Calculated properties

glassy Ga₂O₃, O atom (bonded to 3 Ga; 2.70 Å from the defect) at interstitial H (charge -1; as a hydroxyl; nearest metals Ga at 2.4 Å, Ga at 2.5 Å, Ga at 2.7 Å, Ga at 3.3 Å and Ga at 3.3 Å) by LAK on r²SCAN geometries (remark: such values missed their lab check; a learned potential made the glass; metals trap two of the electrons; includes a lasting rearrangement of the glass) → quadrupole coupling C_Q of ¹⁷O 5.80 MHz
amorphous In-Ga-Zn oxide (In:Ga:Zn = 1:2:1), O atom (bonded to 1 In and 2 Ga; 2.98 Å from the defect) at interstitial H (charge -1; as H on metal; nearest metals Ga at 1.7 Å, In at 2.1 Å, Zn at 3.5 Å, Ga at 3.6 Å and Ga at 3.8 Å) by LAK on r²SCAN geometries (remark: such values missed their lab check; a learned potential made the glass; usually not the lowest form at this charge; includes a lasting rearrangement of the glass) → quadrupole coupling C_Q of ¹⁷O 5.47 MHz
InGaZnO₄ in a low-density amorphous state at 5.24 g/cm³, O atom (bonded to 1 Ga and 2 Zn; 3.21 Å from the defect) at interstitial H (charge +1; as a hydroxyl; nearest metals Ga at 2.4 Å, In at 2.6 Å, Zn at 2.7 Å, Ga at 2.9 Å and Zn at 3.4 Å) by LAK on r²SCAN geometries (remark: such values missed their lab check; a learned potential made the glass) → quadrupole coupling C_Q of ¹⁷O 4.21 MHz
a-InZnO (In:Zn = 5:1), O atom (bonded to 3 In at 2.06 to 2.16 Å), pristine, quenched model 4 by DFT (r2SCAN) (remark: such values missed their lab check; a learned potential made the glass) → quadrupole coupling C_Q of ¹⁷O 4.87 MHz, field-gradient asymmetry η 0.76
amorphous In-Zn oxide (In:Zn = 2:1), O atom (bonded to 4 In; 3.22 Å from the defect) at interstitial H (charge -1; as a hydroxyl; nearest metals Zn at 2.5 Å, In at 2.5 Å, Zn at 2.5 Å, In at 2.9 Å and Zn at 3.1 Å) by HSE06 on r²SCAN geometries (remark: such values missed their lab check; a learned potential made the glass; it may ionize in a larger cell; metals trap two of the electrons, and in HSE06 such forms are almost never as stable as charge +1) → quadrupole coupling C_Q of ¹⁷O -2.68 MHz
In-Ga-Zn oxide (amorphous, 2:1:3 metal atomic ratio), O atom (of a hydroxyl; neighbours In at 2.20 Å (which has 6 O), In at 2.20 Å (5 O), In at 2.48 Å (4 O); H at 0.967 Å; 0.97 Å from the defect) at interstitial H (charge -1; as a hydroxyl; nearest metals In at 2.5 Å, In at 2.5 Å, Zn at 2.9 Å, In at 2.9 Å and Zn at 3.0 Å) by LAK on r²SCAN geometries (remark: such values missed their lab check; a learned potential made the glass; metals trap two of the electrons, and in HSE06 such forms are almost never as stable as charge +1; includes a lasting rearrangement of the glass) → quadrupole coupling C_Q of ¹⁷O -7.48 MHz, field-gradient asymmetry η 0.47
amorphous Ga-Zn oxide (Ga:Zn = 2:1), O atom (bonded to 2 Ga and 1 Zn at 1.83 to 2.01 Å) (the lower in coupling of 2 such), defect-free, quenched sample 8 by HSE06 on r²SCAN geometries (remark: such values missed their lab check; a learned potential made the glass) → quadrupole coupling C_Q of ¹⁷O 5.19 MHz
a-GaZnO (Ga:Zn = 5:1), O atom (bonded to 3 Ga and 1 Zn; 3.99 Å from the defect) at an O vacancy holding one H (charge +1; as H on metal; the missing O was bonded to 3 Ga; nearest metals Ga at 1.7 Å, Ga at 2.7 Å, Ga at 2.8 Å, Ga at 3.1 Å and Ga at 3.4 Å) by HSE06 on r²SCAN geometries (remark: such values missed their lab check; a learned potential made the glass) → quadrupole coupling C_Q of ¹⁷O -2.74 MHz